According to r2SCAN+U, Al2V2O7 in C2/c, No. 15 (at 600 K) has a third-order anharmonic force in classically sampled thermal configurations as a percent of the harmonic force of 20, a percentage contribution of four-phonon processes to the scattering of heat-carrying phonons of 17 and a coherence contribution to lattice thermal conductivity in percent of 42.
According to DFT (r2SCAN), InAlO3 in R-3 (at 300 K) has a third-order anharmonic force in classically sampled thermal configurations as a percent of the harmonic force of 13, a percentage contribution of four-phonon processes to the scattering of heat-carrying phonons of 3 and a coherence contribution to lattice thermal conductivity in percent of 3.
At the r2SCAN+rVV10 level, BaYCuTe3 in Cmcm, No. 63 (at 300 K) shows a third-order anharmonic force in classically sampled thermal configurations as a percent of the harmonic force of 21, a percentage contribution of four-phonon processes to the scattering of heat-carrying phonons of 13 and a coherence contribution to lattice thermal conductivity in percent of 9.
According to DFT (r2SCAN), AgSnO(PO4) in C2/c, No. 15 (at 300 K) has a third-order anharmonic force in classically sampled thermal configurations as a percent of the harmonic force of 14, a percentage contribution of four-phonon processes to the scattering of heat-carrying phonons of 19 and a coherence contribution to lattice thermal conductivity in percent of 14.
According to DFT (r2SCAN), Mg3Nb2O8 in C2/m, No. 12 (at 300 K) has a third-order anharmonic force in classically sampled thermal configurations as a percent of the harmonic force of 15, a percentage contribution of four-phonon processes to the scattering of heat-carrying phonons of 3 and a coherence contribution to lattice thermal conductivity in percent of 4.
According to DFT (r2SCAN), Ba2SrSc2O6 in I4/mmm, No. 139 (at 600 K) has a third-order anharmonic force in classically sampled thermal configurations as a percent of the harmonic force of 21, a percentage contribution of four-phonon processes to the scattering of heat-carrying phonons of 16 and a coherence contribution to lattice thermal conductivity in percent of 20.
At the DFT (r2SCAN) level, double perovskite Sr2DyRuO6 (at 600 K) shows a third-order anharmonic force in classically sampled thermal configurations as a percent of the harmonic force of 21, a percentage contribution of four-phonon processes to the scattering of heat-carrying phonons of 17 and a coherence contribution to lattice thermal conductivity in percent of 31.
According to DFT (r2SCAN), RhVO4 in Cmcm, No. 63 (at 300 K) has a third-order anharmonic force in classically sampled thermal configurations as a percent of the harmonic force of 14, a percentage contribution of four-phonon processes to the scattering of heat-carrying phonons of 3 and a coherence contribution to lattice thermal conductivity in percent of 1.
According to DFT (r2SCAN), CaBiO2Cl in P2_1/m, No. 11 (at 300 K) has a third-order anharmonic force in classically sampled thermal configurations as a percent of the harmonic force of 18, a percentage contribution of four-phonon processes to the scattering of heat-carrying phonons of 10 and a coherence contribution to lattice thermal conductivity in percent of 6.
At the DFT (r2SCAN) level, NiAs-type AlP (at 600 K) shows a third-order anharmonic force in classically sampled thermal configurations as a percent of the harmonic force of 26, a percentage contribution of four-phonon processes to the scattering of heat-carrying phonons of 15 and a coherence contribution to lattice thermal conductivity in percent of 13.
According to r2SCAN+U, CoSc2O4 in Fd-3m (at 600 K) has a third-order anharmonic force in classically sampled thermal configurations as a percent of the harmonic force of 22, a percentage contribution of four-phonon processes to the scattering of heat-carrying phonons of 9 and a coherence contribution to lattice thermal conductivity in percent of 8.
According to DFT (r2SCAN), BaRhIrO6 in P312, No. 149 (at 600 K) has a third-order anharmonic force in classically sampled thermal configurations as a percent of the harmonic force of 23, a percentage contribution of four-phonon processes to the scattering of heat-carrying phonons of 16 and a coherence contribution to lattice thermal conductivity in percent of 15.
At the r2SCAN+U level, La2CoInO6 in P2_1/c, No. 14 (at 600 K) shows a third-order anharmonic force in classically sampled thermal configurations as a percent of the harmonic force of 21, a percentage contribution of four-phonon processes to the scattering of heat-carrying phonons of 11 and a coherence contribution to lattice thermal conductivity in percent of 25.
At the DFT (r2SCAN) level, Mg2Te2O7 in Cm, No. 8 (at 300 K) shows a third-order anharmonic force in classically sampled thermal configurations as a percent of the harmonic force of 14, a percentage contribution of four-phonon processes to the scattering of heat-carrying phonons of 12 and a coherence contribution to lattice thermal conductivity in percent of 11.
According to DFT (r2SCAN), ZnPtF6 in R-3, No. 148 (at 600 K) has a third-order anharmonic force in classically sampled thermal configurations as a percent of the harmonic force of 24, a percentage contribution of four-phonon processes to the scattering of heat-carrying phonons of 17 and a coherence contribution to lattice thermal conductivity in percent of 13.
According to DFT (r2SCAN), Zn3FeCr8S16 in R3m, No. 160 (at 300 K) has a third-order anharmonic force in classically sampled thermal configurations as a percent of the harmonic force of 17, a percentage contribution of four-phonon processes to the scattering of heat-carrying phonons of 8 and a coherence contribution to lattice thermal conductivity in percent of 3.